Calculated properties

α-cristobalite SiO₂(101) surface with 4.9 single silanol groups per nm², surface O atom (bonded to Si, and to Hf of the adsorbate; 0.4 Å below the adsorbate-free surface's top heavy atom) beside the adsorbed product of the step O-H* + Hf(NEtMe)4 → O-Hf(NEtMe)3* + HNEtMe, θ = 0.61 nm⁻²
functional: r²SCAN ΔSCF on r²SCAN+rVV10 geometries
remark: its lab check passed, but had no case like this; the product may have lower forms
O 1s BE (vs. E_vac of the adsorbate-free surface, one-point calibration to experiment): 536.33 eV
O 1s binding energy shift relative to the substrate peak: -1.64 eV
ΔBE_initial(O 1s) vs. substrate peak: -0.95 eV
ΔBE_final(O 1s) vs. substrate peak: -0.69 eV

Ge, substitutional hydrogen impurity
functional: DD-RSH-CAM
remark: an unsure finite-size correction; a charge may not be stable; spin-orbit coupling matters here, and is left out; may be too deep; this method missed its lab check
trap level Et − Ev (3-/2-): 0.53 eV
trap depth Ec − Et (3-/2-): 0.18 eV

bond cleavage in CH₃CH₂OH* yielding CH₂CH₂OH* and H* on the (0001) facet of Ru after preadsorption of 1.9 C5H4Et per nm², periodic surface cell of 1.59 square nanometres
functional: RPBE//rev-vdW-DF2
remark: not checked against measurements
energy of reaction with all species adsorbed separately: -0.11 eV

reaction Al(C2H5)(EtCp)* → Al(C2H5)* + (EtCp)* on Al-terminated RuAl(100)
functional: harmonic transition-state theory on r²SCAN+rVV10//rev-vdW-DF2
remark: the same calculation in rev-vdW-DF2 missed its lab check on barriers
log10(kf/s⁻¹) at 200 °C: 6.2
log10(kf/s⁻¹) at 300 °C: 7.6
log10(kf/s⁻¹) at 400 °C: 8.5
lg(k_rev/s⁻¹) at 300 °C, site-normalised, unit coverages: 10.5

H_i in a-InGaZnO₄, H bound to Zn/Ga at 1.62/1.83 Å, q = -1, no O closer to H than the one at 2.48 Å
functional: r2SCAN meta-GGA
remark: a learned potential made the glass; this method's wavenumbers just missed their lab check
wavenumber of the stiffest harmonic H mode: 1595 cm-1
Bader charge of H: -0.46 e

Si at the Mo Σ3 (112) symmetric tilt GB with [11̄0] tilt axis (bcc), areal solute density 1/0.73 nm⁻²
functional: DFT (PBEsol)
remark: the same calculation in r2SCAN missed its lab check
energy change on moving the solute from a substitutional site in bulk Mo to the most stable segregation site: -0.15 eV

m-HfO₂, pair made of an oxygen-site vacancy and yttrium incorporated on the hafnium sublattice, charge 0, spin 1/2, on the O site with 3 Hf at a mean 2.08 Å, about C1 symmetry, nucleus: O with 3 Hf at 2.05 to 2.11 Å, 2.11 Å from the atom with the most spin
functional: DD-PBE0 on HSE06 geometries
remark: the sign means little, as η is near 1
nuclear quadrupole coupling constant of ¹⁷O: 1.32 MHz

ZrN (space group Fm-3m), free-standing 0.63 nm diameter [100] nanowire, 12 atoms per repeat, as Zr6N6
functional: r2SCAN meta-GGA
mean bond-length relaxation (d_relaxed − d_ideal)/d_ideal from the ideal cut: -2.1 %
maximum transverse internuclear separation d_max in the wire: 5.0 Å

gas-phase dissociation ZnCl(hfac) → ZnCl + hfac, hfac: hexafluoroacetylacetonato
functional: B2GP-PLYP-D3(BJ)//ωB97X-D3(BJ)
remark: not checked against measurements
BDE at 0 K: 4.44 eV

gas-phase dissociation CH2NMe2 → CH3N(CH)CH3 + H, parent molecule: dimethylaminomethyl radical
functional: r²SCAN-D4//ωB97X-D3(BJ)
remark: not checked against measurements
BDE at 0 K: 3.19 eV

Si-C cleavage by OH⁻(aq) in Si(OH)₃-CH₂CH₂SiH₃ (cluster model for SiC or SiCO), 3 additional explicit water molecules, 1 M etchant, associative mechanism
functional: LC-ωPBE-D3(BJ)/SMD//B3LYP-D4
remark: this method missed its lab check; the change with temperature is unreliable
decadic logarithm of the Eyring–Polanyi rate per bond in s⁻¹ at 80 °C with etchant at 1 mol dm⁻³: -11.1

Si(110) covered by a monolayer of hydrogen (one atom bound to each uppermost Si), reaction Si-H* + PCl3 → Si-Cl* + PHCl2, supercell area 1.25 nm², p_gas = 10 Pa
functional: transition-state theory on ωB97M-V//r²SCAN+rVV10
remark: r2SCAN+rVV10 missed its lab check on sticking probabilities
activation energy of the reaction from the adsorbed state, from the local Arrhenius slope at 250 °C: 2.17 eV
log k (base 10, k in s⁻¹) for the surface reaction from the adsorbed state at 250 °C: -8.8
log kb (base 10, backward reaction, s⁻¹) at 250 °C: -14.7
log10 of the fraction of impinging molecules that react at 250 °C: -22.2

the reaction Al(C2H5)I2* → Al(C2H5)I* + I* on Al-terminated Al3Ta(110)
functional: r²SCAN+rVV10//rev-vdW-DF2
remark: the same calculation in rev-vdW-DF2 missed its lab check
intrinsic activation energy of the surface step, from the adsorbed reactant: 0.36 eV
ETS relative to the gas-phase reactant: -2.00 eV

rutile GeO2 (space group P42/mnm), Ag on Ge's site, in its lowest form at each charge
functional: HSE06 hybrid DFT
remark: the supercell may bias an open shell's anisotropy; not checked against measurements
dE_f/dε_∥ ((001) biaxial strain, tension positive, charge state -1, EF = E_VBM): -151 meV/%
first derivative of the defect formation energy with respect to tensile strain, [100] uniaxial stress, q = -1, Fermi level pinned at the top of the valence band: -41 meV/%

atomic C on O-precovered Rh(111) (6.0 O/nm²), periodic surface cell of 1.01 square nanometres
functional: rev-vdW-DF2
remark: this method missed its lab check on clean surfaces
energy of formation from CH₄(g) and H₂(g): 1.78 eV
ΔE_ads relative to the clean surface (positive = weaker adsorption): 0.39 eV

IrO₂ (space group #136), rutile-type structure, in tension along [100], other stresses relaxed
functional: DFT (PBEsol)
remark: not checked against measurements
critical engineering strain εc at peak tensile stress: 30 %

CpH* on Ir(211)
functional: r²SCAN+rVV10//rev-vdW-DF2
remark: the same calculation in rev-vdW-DF2 missed its lab check on binding energies
ΔG_ads (harmonic approximation, 200 °C, 10 Pa): -2.34 eV
ΔG_ads (harmonic approximation, 300 °C, 10 Pa): -2.06 eV
ΔG_ads (harmonic approximation, 400 °C, 10 Pa): -1.78 eV

regular Si-Si bond near the SiO₂/strained-Si₀.₅Ge₀.₅(001) interface (lattice-matched in plane to Si), 1.6 Å into the Si0.5Ge0.5 from interface 1, total charge 0, reaction: among the atoms of Si-Si + H2O, a step that breaks Si-Si and O-H and forms Si-O, Si-H and Si-O
functional: r²SCAN+rVV10 + transition-state theory with a kT/h prefactor
remark: one path at one site in one model; a more direct path may be much lower; not checked against measurements
log10 kf (kf in s⁻¹, ZPE-corrected) at 125 °C: -15.6
log10 kf (kf in s⁻¹, ZPE-corrected) at 400 °C: -3.7
log10 of the ZPE-corrected reverse rate constant in s⁻¹ at 125 °C: -13.5
log10 of the ZPE-corrected reverse rate constant in s⁻¹ at 400 °C: -2.5

F_O in amorphous In-Ga-Zn-O (In:Ga:Zn = 3:1:2), nearest neighbors of the original O atom: Ga (1.88 Å), Zn (2.01 Å), In (2.10 Å), In (2.16 Å), EF = EC, vs. ½F₂ and ½O₂
functional: HSE06 hybrid DFT
remark: a learned potential made the glass; not checked against measurements; one site in one model; may include the glass's own relaxation
formation energy in charge state +1: -0.85 eV

gas-phase reaction Ag(iPr-amd) + H2O → Ag(OH) + HiPr-amd, iPr-amd: N,N'-diisopropylacetamidinato
functional: ωB97M-V//PBE0-D3(BJ)
remark: not checked against measurements; the saddle lies below the separated products; the reactants first form a complex; the barrier from the reactants' complex may be much higher
one-step activation enthalpy at 298 K relative to the separated reactants: -59.6 kJ mol⁻¹
GTS − ΣG(separated reactants) at 298 K and 1 bar, one step: -11 kJ mol⁻¹
GTS − ΣG(separated reactants) at 500 K and 1 bar, one step: 23 kJ mol⁻¹
GTS − ΣG(separated reactants) at 700 K and 1 bar, one step: 56 kJ mol⁻¹

In-Ga-Zn oxide (amorphous, 2:1:1 metal atomic ratio), O atom (bonded to 2 In, 1 Ga and 1 Zn; 2.89 Å from the defect) at an O vacancy holding one H (charge -1; as H on metal; the missing O was bonded to 3 In and 1 Zn; nearest metals Zn at 1.9 Å, In at 2.2 Å, In at 2.2 Å, In at 2.8 Å and Zn at 3.5 Å)
functional: HSE06 on r²SCAN geometries
remark: such values missed their lab check; a learned potential made the glass; it may ionize in a larger cell; metals trap two of the electrons, and in HSE06 such forms are almost never as stable as charge +1
¹⁷O NMR quadrupolar coupling parameter C_Q: -2.30 MHz

HfO₂ (polar orthorhombic Pca2₁) doped with Ca on 3.12% of the cation sublattice and charge-balanced by vacancies on 1.56% of O sites, (111) epitaxial film, biaxial strain of +2%, alloy modelled by one Hf₃₁CaO₆₃ SQS, spatially uniform switching by oxygen transit through the metal planes, via Pbcm
functional: r²SCAN+rVV10
remark: not checked against measurements
ΔEsw (switching barrier): 170.2 meV per formula unit
ΔE between final and initial polarization states, E_final − E_initial, with dopants kept on their original sites: -1.3 meV per formula unit
½ΔP on switching, c-axis component: 70.1 μC/cm2
spontaneous polarization in the film thickness direction: 39.8 μC/cm2

gaseous SiEtF3, name: ethyltrifluorosilane
functional: r²SCAN-D4//ωB97X-D3(BJ)
remark: not checked against measurements; the ion is at best metastable
E(neutral) − E(anion) at the anion's equilibrium geometry: 1.67 eV

V_O + 2 H near the amorphous SiO₂/amorphous InGaZnO₄ interface, model 2, a-InGaZnO₄ side of interface 2, d = 1.3 Å
functional: r2SCAN meta-GGA
remark: one site in one model; one charge is only metastable; the glass itself may hold the carrier; the same calculation in HSE06 missed its lab check
thermodynamic transition level ε(+2/0) relative to the valence band maximum of amorphous InGaZnO₄: 2.42 eV